Calculated properties

formula  case  theory  remark  result
amorphous In-Ga-Zn oxide (In:Ga:Zn = 3:1:1)  O atom (bonded to 3 In and 1 Zn at 1.96 to 2.36 Å), defect-free, quenched sample 5  r²SCAN  such values missed their lab check; a learned potential made the glass  ¹⁷O C_Q -2.22 MHz; EFG asymmetry parameter η 0.45
amorphous In-Ga-O with In:Ga = 1:2  O atom (bonded to 2 In and 2 Ga; to 1 In and 2 Ga without the defect; 2.87 Å from the defect) at interstitial H (charge -1; as a hydroxyl; nearest metals Ga at 2.3 Å, In at 2.5 Å, In at 2.5 Å, In at 2.8 Å and Ga at 3.1 Å)  HSE06 on r2SCAN geometries  such values missed their lab check; a learned potential made the glass; metals trap two of the electrons, and in HSE06 such forms are almost never as stable as charge +1; includes a lasting rearrangement of the glass  ¹⁷O C_Q -2.47 MHz
amorphous In2O3  O atom (bonded to 4 In; 2.74 Å from the defect) at an O vacancy (charge 0; the missing O was bonded to 4 In; nearest metals In at 1.9 Å, In at 2.1 Å, In at 2.3 Å, In at 2.8 Å and In at 3.9 Å)  LAK on r2SCAN geometries  such values missed their lab check; a learned potential made the glass; the structure isn't a minimum in HSE06; it may ionize in a larger cell  ¹⁷O C_Q 2.24 MHz
amorphous In-Ga-O with In:Ga = 2:1  O atom (of a hydroxyl; neighbours In at 2.19 Å (which has 6 O), In at 2.23 Å (6 O), Ga at 2.24 Å (6 O); H at 0.981 Å; 0.98 Å from the defect) at interstitial H (charge -1; as a hydroxyl; nearest metals Ga at 2.6 Å, In at 2.7 Å, In at 2.7 Å, In at 2.8 Å and Ga at 3.0 Å)  HSE06 on r2SCAN geometries  such values missed their lab check; a learned potential made the glass; it may ionize in a larger cell; metals trap two of the electrons, and in HSE06 such forms are almost never as stable as charge +1  ¹⁷O C_Q -5.74 MHz; EFG asymmetry parameter η 0.78
amorphous indium gallium zinc oxide with an atomic ratio of In:Ga:Zn = 2:1:2  O atom (bonded to 3 In and 1 Zn; 3.79 Å from the defect) at an O vacancy holding one H (charge +1; as H on metal; the missing O was bonded to 1 In and 3 Zn; nearest metals Zn at 1.9 Å, Zn at 2.3 Å, Zn at 2.5 Å, In at 2.8 Å and Zn at 3.8 Å)  r²SCAN  such values missed their lab check; a learned potential made the glass  ¹⁷O C_Q -2.41 MHz; EFG asymmetry parameter η 0.40
amorphous In-Zn-O with In:Zn = 1:2  O atom (of a hydroxyl; neighbours Zn at 2.05 Å (which has 4 O), Zn at 2.10 Å (5 O), In at 2.30 Å (6 O); H at 0.969 Å; 0.97 Å from the defect) at interstitial H (charge +1; as a hydroxyl; nearest metals Zn at 2.4 Å, Zn at 2.5 Å, Zn at 2.6 Å, Zn at 2.7 Å and In at 2.7 Å)  r²SCAN  such values missed their lab check; a learned potential made the glass  ¹⁷O C_Q -6.28 MHz; EFG asymmetry parameter η 0.46
amorphous Ga-Zn-O with Ga:Zn = 5:1  O atom (bonded to 3 Ga; 3.45 Å from the defect) at an O vacancy holding one H (charge -1; as H on metal; the missing O was bonded to 2 Ga and 1 Zn; nearest metals Ga at 1.4 Å, Ga at 1.8 Å, Zn at 2.8 Å, Ga at 3.2 Å and Ga at 3.3 Å)  HSE06 on r2SCAN geometries  such values missed their lab check; a learned potential made the glass; metals trap two of the electrons  ¹⁷O C_Q 5.40 MHz
amorphous Ga-Zn-O with Ga:Zn = 1:2  O atom (bonded to 2 Ga and 1 Zn; 2.73 Å from the defect) at an O vacancy with one H 2.4 Å away (charge -1; as H on metal; the missing O was bonded to 1 Ga and 3 Zn; the metals nearest to the vacant site are Zn at 1.6 Å, Ga at 1.8 Å, Zn at 2.0 Å, Zn at 2.5 Å and Zn at 3.5 Å)  LAK on r2SCAN geometries  such values missed their lab check; a learned potential made the glass; metals trap two of the electrons, and in HSE06 such forms are almost never as stable as charge +1  ¹⁷O C_Q 5.05 MHz